When a 2D slab of hexagonal GaTe (2-layer-thick film) is calculated with PBE+D3, the CBM depth below vacuum is 4.08 eV.
We ran optB88-vdW on a thin (110)-oriented layer of CdTe (thickness t ≈ 14 Å) and found that its CBM depth below vacuum is 4.08 eV.
When AuLiF₆(10-10) (space group R-3, no. 148) (5.8 Å thick layer) is calculated with GGA-PBEsol, the CBM depth below vacuum is 7.56 eV.
We ran HSE06@PBE on a 2D slab of ordered Hf₀.₅Zr₀.₅S₂ (space group P2₁/m, no. 11) (layer count 1) and found that its CBM depth below vacuum is 4.79 eV.
When a (0001) film of Lu2O3 (about 12 Å thick) is calculated with DFT-LDA, the CBM depth below vacuum is 3.36 eV.
When a 2D slab of ordered In₀.₅Ga₀.₅Se (space group P6₃mc, no. 186) (3-layer-thick film) is calculated with PBE+D3(BJ) (remark: doubtful), the CBM depth below vacuum is 4.36 eV.
When a 2D slab of SiP is calculated with revTPSS, the CBM depth below vacuum is 3.91 eV.
We ran GGA-PBE on half-Heusler BiPdCe(110) (4.9 Å thick layer) and found that its CBM depth below vacuum is 2.99 eV.
When a thin (110)-oriented layer of GaAs (thickness ≈ 8 Å, Sb substituted for the outermost As) is calculated with MS2, the CBM depth below vacuum is 4.01 eV.
When the (0001) surface of quartz (SiO₂) (space group P3₂21, no. 154) (11.0 Å thick layer) is calculated with HSE06@PBE, the CBM depth below vacuum is 4.34 eV. Experimentally, SiO2 (amorphous) has an electron affinity of 0.9 eV (298 K).
When HgS(10-10) (space group P6₃mc, no. 186) (3.6 Å thick layer) is calculated with DFT-LDA, the CBM depth below vacuum is 4.21 eV.
When SnCdP₂(11-20) (space group R3m, no. 160) (8.5 Å thick layer) is calculated with GGA-PBE, the CBM depth below vacuum is 4.56 eV. In the lab, SnCdP2 (chalcopyrite, I-42d) shows an electron affinity of 4.41 eV.